First-principles data

Calculations on gaseous ZrCl3(OAc) (name: (acetato)trichlorozirconium) with ωB97X-D3(BJ) yield a minimum bond angle θ(Cl–Zr–O) of 89 degrees, a largest angle subtended at Zr by Cl and O of 148 degrees and an O–Zr–O angle of 60 degrees.